compound; symmetry; case; method; result
Ga₃IrZrHf; R3m, #160; -; optPBE-vdW; DOS within ~0.4 eV of EF 0.646 states/eV per atom
InZnLa; P6₃mc, #186; In-site Ge (Ge_In), 1 out of 8; r2SCAN meta-GGA; DOS within ~0.4 eV of EF 0.400 states/eV per atom
TiHf₂SiC₄; P3m1, #156; -; vdW-DF3-opt1; calculated smallest direct gap 0.986 eV
Ga₃In₅As₈; P3m1, #156; Ga-site Fe (Fe_Ga), 1 out of 6; r2SCANh; "calculated largest energy gap near the Fermi level 0.575 eV; calculated energy of the lowest unoccupied state relative to the highest occupied state 0.575 eV; total spin magnetic moment of the cell 5 μ_B; largest on-site spin moment 3.781 μ_B"
Al₄Ni₂Co; C2/m, #12; (100) face, slab thickness = 13.1 Å; DFT (PBEsol); DOS within ~0.2 eV of EF 0.369 states/eV per atom
InYSe₃; R3m, #160; 2D sheet, thickness of 2 layers; rVV10; calculated energy gap 0.00 eV
Nb2BAs; P63/mmc; -; r2SCAN meta-GGA; E_form -0.80 eV/atom
Zn₂WTi₅; I4/mmm, #139; (100) face, slab thickness = 4.5 Å; PET-MAD-S 1.6 (machine-learned potential); E_surf 2.10 J/m^2
Cu₂MgSbS₄; I4̄2m, #121; Cu-site Au (Au_Cu), 1 out of 8; r2SCAN meta-GGA; energy of substitution 0.72 eV
SnPbLi₂S₂Se₂; C2, #5; -; MS0; "calculated largest energy gap near the Fermi level 2.157 eV; calculated energy of the lowest unoccupied state relative to the highest occupied state 2.157 eV"
Ga₂Sc₆N; Fm3̄m, #225; (111) face, slab thickness = 5.0 Å; HSEsol; work function 4.08 eV
Na₂CrO₄ (disodium chromate); I4̄2m, #121; (100) face, slab thickness = 5.5 Å; HSE12s; ionisation energy 7.73 eV